{"formula": "FeCo3S8", "sg": "R-3", "xc": "DFT-PBEsol", "density of states within about 0.4 eV of the Fermi level [states/eV per atom]": 0.416, "spin polarisation near the Fermi level [%]": 65.14, "largest spin moment on one atom [μB]": 0.856}